{"formula": "amorphous Ga-Zn mixed oxide with a molar Ga-to-Zn ratio of 1:5", "case": "Zn atom (bonded to 4 O; 3.62 Å from the defect) at an O vacancy holding one H (charge -1; as H on metal; the missing O was bonded to 2 Ga and 1 Zn; nearest metals Ga at 1.4 Å, Ga at 1.6 Å, Zn at 1.7 Å, Zn at 3.2 Å and Zn at 3.3 Å)", "xc": "LAK on r²SCAN geometries", "remark": "such values missed their lab check; a learned potential made the glass; it may ionize in a larger cell; metals trap two of the electrons, and in HSE06 such forms are almost never as stable as charge +1", "⁶⁷Zn C_Q [MHz]": 22.4}
{"formula": "amorphous In-Ga-Zn-O (In:Ga:Zn = 1:1:4)", "case": "Zn atom (neighbours O at 1.89, 1.90 and 1.91 Å; nearest metal Ga at 3.16 Å; 2.19 Å from the defect) at an O vacancy (charge +2; the missing O was bonded to 2 In and 2 Zn; nearest metals Zn at 2.2 Å, Zn at 2.2 Å, Ga at 2.7 Å, In at 2.8 Å and In at 2.9 Å)", "xc": "r2SCAN meta-GGA", "remark": "not checked against measurements; a learned potential made the glass; without the cell's charged background, about 0.2 eV higher per unit of positive charge; with the core hole its sign may differ", "initial-state Zn 1s core-level shift (CLS) from the mean Zn binding energy in the defect-free film [eV]": 0.78, "ΔE_B(Zn 1s, initial state) with respect to the same site in the defect-free cell [eV]": 0.82}
{"formula": "the gas-phase dissociative ionization e⁻ + Co(CO)(NO)(py) → Co(CO)(py) + NO⁺ + 2 e⁻", "case": "py: pyridine", "xc": "ωB97M-V//ωB97X-D3(BJ)", "remark": "not checked against measurements; spin-contaminated", "thermochemical threshold E_th(0 K) [eV]": 10.94}
{"formula": "the reaction PFO* → PF* + O* on Rh(100)", "xc": "harmonic transition-state theory on r²SCAN+rVV10//rev-vdW-DF2", "remark": "the same calculation in rev-vdW-DF2 missed its lab check on barriers", "base-10 logarithm of the forward reaction rate constant in s⁻¹ at 200 °C": 0.2, "base-10 logarithm of the forward reaction rate constant in s⁻¹ at 300 °C": 2.4, "base-10 logarithm of the forward reaction rate constant in s⁻¹ at 400 °C": 4.0, "log10 of the backward rate constant in site⁻¹ s⁻¹ at 300 °C and unit coverages": -1.8}
{"formula": "antipolar o-ZrO2 (Pbca) with 12.5% Al cation substitution compensated by 3.12% vacancies on the O sublattice", "case": "clamped to the polar phase's (001) plane at -2% biaxial strain, in its own lowest orientation, one quasi-random Zr28Al4O62 cell", "xc": "DFT-LDA", "remark": "not checked against measurements", "shortest axis of the pseudocubic unit cell [Å]": 4.884, "intermediate pseudocubic lattice parameter [Å]": 5.066, "largest pseudocubic lattice parameter [Å]": 5.148}
{"formula": "V_O–H pair near the Al2O3/In0.5Ga0.5As(001) heterointerface, cation-terminated substrate", "case": "0.1 Å into the In0.5Ga0.5As from interface 1, the upper cation-terminated (001) face of In0.5Ga0.5As against Al2O3", "xc": "HISS", "remark": "one site in one model; one charge is only metastable; the passivant doesn't stay bonded at the defect; includes a wider rearrangement of the stack; the same calculation in HSE06 missed its lab check", "trap energy E_T − E_V for the +3/+1 transition, with respect to the In0.5Ga0.5As valence band [eV]": -0.47}
{"formula": "non-crystalline SiO2 with free OH at an areal density of 1.4 nm⁻²", "case": "etch step (*O)2SiF2 + HF(g) → (*O)SiF3 + *OH (HF breaking the Si-O back bond, with a neighbouring group of the surface as the proton's relay; once the site has reacted with 1 HF), at the Si that starts bonded to F at 1.58, F at 1.58, O at 1.59 and O at 1.60 Å, whose 1.60 Å bond breaks, 1.45 nm² cell", "xc": "transition-state theory on HSE06-D3(BJ)//r²SCAN+rVV10 with a CCSD(T) cluster correction", "remark": "r2SCAN+rVV10 missed its lab check on barriers; in some methods the barrier is that of a needless saddle; one patch of a glass that a learned potential made; one site of one small amorphous model; other bonds change too; the surface is metastable, as it has a lower form", "log₁₀ of the surface reaction rate constant k (s⁻¹) from the adsorbed state at 25 °C": -12.5, "log₁₀ of the surface reaction rate constant k (s⁻¹) from the adsorbed state at 250 °C": -1.6}
{"formula": "surface step SiH2OC(CH3)(CHC(CH3)(O))* → SiHOC(CH3)(CHC(CH3)(O))* + H* on the Ir(100) surface", "xc": "harmonic transition-state theory on RPBE//rev-vdW-DF2", "remark": "the saddle is mainly another motion than the bond's breaking", "base-10 logarithm of the forward reaction rate constant in s⁻¹ at 200 °C": 10.3, "base-10 logarithm of the forward reaction rate constant in s⁻¹ at 300 °C": 10.8, "base-10 logarithm of the forward reaction rate constant in s⁻¹ at 400 °C": 11.2, "log10 of the backward rate constant in site⁻¹ s⁻¹ at 300 °C and unit coverages": 0.3}
{"formula": "reaction Mo(C6H6)2* + O* → Mo(cyclo[CCHCHCHCHCH])(C6H6)* + OH* on Mo(321) precovered with 10.8 O per nm²", "case": "1.67 nm² cell", "xc": "r²SCAN+rVV10//rev-vdW-DF2", "remark": "the same calculation in rev-vdW-DF2 missed its lab check on clean surfaces' barriers; includes a transfer of charge that depends on the cell, and is probably overstated; an adsorbed state may be short-lived; it may split as it lands; the barrier may be too high, as the path starts above the reactants' lowest state", "E_TS − E_IS, with the reactants adsorbed separately as the initial state [eV]": 2.30}
{"formula": "unmodified NiAl (110) surface", "case": "ordered monolayer of the carboxylic acid C12H24O2 (R-COOH → RCOO* + ½ H2, R = undecyl), 3.46 molecules per nm², 2 per cell", "xc": "rev-vdW-DF2", "remark": "this kind of calculation missed its lab check", "z_max(molecules) − z_max(uncoated surface), excluding H atoms [Å]": 11.8}
{"formula": "4H-carborundum", "sg": "P63mc", "case": "Ga substitutional on Si paired with a F substitutional on C, 4H polytype, charge +1, spin 1/2, on the hexagonal site of Si and the quasi-cubic site of C, about C1 symmetry, nucleus: Ga with 3 C at 1.94 to 1.95 Å, part of the defect, 3.44 Å from the atom with the most spin", "xc": "DD-PBE0 on HSE06 geometries", "remark": "this charge is never the stable one", "⁶⁹Ga quadrupolar coupling constant C_Q [MHz]": 108, "local spin population from Voronoi analysis [electrons]": 0.061}
{"formula": "otherwise H-covered Si(111)", "case": "gain peak (mostly the symmetric Si-H stretch of SiH2 bonded to Cl and Si) in the infrared difference spectrum (after less before, reacting groups only, field normal to the surface, 20 cm-1 line width) of the step SiH2Cl2(g) → SiH2Cl* + Cl* (at two neighbouring top atoms (bare Si and bare Si)), 1.2 nm² cell", "xc": "r²SCAN+rVV10", "remark": "not checked against measurements; the product may have lower forms", "increase in I_IR per cell, reported as one line of the same peak amplitude [km/mol]": 5.3}
{"formula": "amorphous In-Ga mixed oxide with a molar In-to-Ga ratio of 1:5", "case": "O atom (bonded to 3 Ga; 2.29 Å from the defect) at an O vacancy (charge 0; the missing O was bonded to 3 Ga; nearest metals Ga at 1.4 Å, Ga at 1.7 Å, Ga at 2.8 Å, Ga at 3.1 Å and Ga at 3.3 Å)", "xc": "r2SCAN meta-GGA", "remark": "such values missed their lab check; a learned potential made the glass; includes a lasting rearrangement of the glass", "¹⁷O quadrupole coupling constant (C_Q) [MHz]": 4.49, "EFG tensor asymmetry": 0.62}
{"formula": "Ce-substituted ZnO (P63mc, Zn-site dopant fraction 2.08%, dopant density 8.8×10²⁰ cm⁻³)", "case": "periodic array of neutral dopants, at the undoped r2SCAN lattice, site symmetry m, no spin-orbit coupling", "xc": "LAK on r²SCAN geometries", "remark": "not checked against measurements; another form is close in energy, and other methods may prefer it; the relaxation didn't fully converge", "mean energy of the minority-spin Ce f level in the conduction band (above the valence band edge) [eV]": 4.78, "bottom of the minority-spin Ce f level in the conduction band (above the valence band edge) [eV]": 4.24, "top of the minority-spin Ce f level in the conduction band (above the valence band edge) [eV]": 5.66, "filling of the minority-spin Ce f level in the conduction band [%]": 0.0, "share on Ce of the minority-spin Ce f level in the conduction band [%]": 79}
{"formula": "β-Si3N4(0001) (NH2: 6.0 nm⁻², NH: 6.0 nm⁻²)", "case": "band of the rock of CH3 bonded to N (the highest in wavenumber of 3 such; 2 modes per cell) at the reacting site after the step N-H* + HfCp(NMe2)3 → N-Hf(C5H5)(NMe2)2* + HNMe2, 1.5 nm² cell", "xc": "DFT (PBEsol)", "remark": "not checked against measurements; the product may have lower forms; rough, from few k-points", "I_IR per cell (in-plane, x + y) [km/mol]": 84}
{"formula": "acidic hydrolysis of the Si-Si bond of SiH2(OH)-SiH3 (Si cluster model) by H3O⁺(aq)", "case": "3 further explicit waters, etchant at 1 mol/L, an alternative to the lowest path found, associative path", "xc": "PBE0-D3(BJ)/SMD//B3LYP-D4", "remark": "this method missed its lab check; probably too high, as the hydronium must stay beside the bond", "effective activation Gibbs energy at 25 °C (maximum rise above the lowest preceding minimum, reactants included) [kJ mol⁻¹]": 154.0}
{"formula": "rhombohedral lanthanum aluminium oxide", "case": "Sn substitutional on Al, in its lowest form at each charge", "xc": "HSE06 hybrid DFT", "remark": "rough, as the host's stress is far from linear; a charge isn't stable at this strain; not checked against measurements", "formation energy at -1% strain under [100] uniaxial stress relative to the unstrained crystal, charge state -1, energetically most favourable orientation, Fermi level at the valence band maximum [meV]": -46}
{"formula": "glassy Ga2O3", "case": "O atom (bonded to 3 Ga; 3.63 Å from the defect) at interstitial H (charge -1; as a hydroxyl; nearest metals Ga at 2.5 Å, Ga at 2.5 Å, Ga at 2.8 Å, Ga at 2.9 Å and Ga at 3.1 Å)", "xc": "r2SCAN meta-GGA", "remark": "not checked against measurements; a learned potential made the glass; metals trap two of the electrons; without the cell's charged background, about 0.2 eV higher per unit of positive charge; with the core hole its sign may differ", "initial-state O 1s core-level shift (CLS) from the mean O binding energy in the defect-free film [eV]": -0.17, "ΔE_B(O 1s, initial state) with respect to the same site in the defect-free cell [eV]": -0.50}
{"formula": "unmodified silver (111)", "case": "ordered monolayer of the phosphonic acid C12H27O3P (R-PO(OH)2 → RPO3* + H2, R = dodecyl), 3.47 molecules per nm², 1 per cell", "xc": "r²SCAN+rVV10 on rev-vdW-DF2 geometries", "remark": "this kind of calculation missed its lab check; such changes were mostly too negative", "work-function modification Δϕ due to the coating [eV]": 0.26}
{"formula": "fivefold-coordinated site on GaF3(01-12)", "case": "reaction Ga(DME)* + 3 F* → Ga vacancy + GaF3(DME)(g) (DME = 1,2-dimethoxyethane) at a top Ga atom (originally bonded to 5 F), 2.01 nm² cell", "xc": "ωB97M-V//r²SCAN+rVV10", "remark": "not checked against measurements", "etch product desorption energy [eV]": 5.14}
{"formula": "amorphous In-Zn mixed oxide with a molar In-to-Zn ratio of 5:1", "case": "O atom (bonded to 3 In and 1 Zn at 2.02 to 2.21 Å), defect-free, quenched sample 7", "xc": "r²SCAN with semicore states", "remark": "such values missed their lab check; a learned potential made the glass", "¹⁷O quadrupole coupling constant (C_Q) [MHz]": 1.90}
{"formula": "amorphous In-Ga-Zn-O (In:Ga:Zn = 1:2:1)", "case": "O atom (bonded to 1 In, 2 Ga and 1 Zn; 3.56 Å from the defect) at interstitial H (charge +1; as a hydroxyl; nearest metals Ga at 2.3 Å, In at 2.6 Å, Ga at 2.8 Å, Ga at 2.8 Å and Ga at 2.9 Å)", "xc": "LAK on r²SCAN geometries", "remark": "such values missed their lab check; a learned potential made the glass", "¹⁷O quadrupole coupling constant (C_Q) [MHz]": 3.03}
{"formula": "Ti(OiPr)4 adsorbed on hydroxylated rutile SnO2(110), with 4.7 terminal OH and 4.7 bridging OH per nm²", "case": "coverage 0.58 per nm², reacted: TiC12H29O4 (with H from the surface, on O)", "xc": "rev-vdW-DF2//r²SCAN+rVV10", "remark": "not checked against measurements; depends on the slab's thickness; other products may be lower", "reactive adsorption energy relative to the gas-phase molecule (negative = exothermic) [eV]": -1.49}
{"formula": "TiBr4 adsorbed on Al-terminated γ-TiAl(110) precovered with 8.8 CH3 per nm²", "case": "1.37 nm² cell", "xc": "rev-vdW-DF2", "remark": "this method missed its lab check on clean surfaces; the surface itself rearranges; the layer rearranges into a lower form than its reference; the search may have missed a lower arrangement of the layer; may include a further rebuilding of the surface; the layer is metastable; it binds differently on the clean surface", "change in adsorption energy relative to the clean surface (positive = weaker binding) [eV]": 1.75}